{"formula": "Cs2SiO2Te", "sg": "Cmc2_1", "case": "temperature: 300", "xc": "Boltzmann equation in PET-MAD, on a structure that the potential relaxed and DFT didn't", "share of the lattice thermal conductivity that is tunnelling between modes at 300 K by the Boltzmann equation in a learned potential [%]": 21, "share of the heat-carrying phonons' scattering that is by four-phonon collisions at 300 K by the Boltzmann equation in a learned potential [%]": 24, "free path beyond which half of the heat is carried at 300 K by the Boltzmann equation in a learned potential [nm]": 3.1}
{"formula": "LuY3O6", "sg": "Ia-3", "case": "temperature: 300", "xc": "Boltzmann equation in PET-MAD, on a structure that the potential relaxed and DFT didn't", "share of the lattice thermal conductivity that is tunnelling between modes at 300 K by the Boltzmann equation in a learned potential [%]": 7, "share of the heat-carrying phonons' scattering that is by four-phonon collisions at 300 K by the Boltzmann equation in a learned potential [%]": 2, "free path beyond which half of the heat is carried at 300 K by the Boltzmann equation in a learned potential [nm]": 114.4}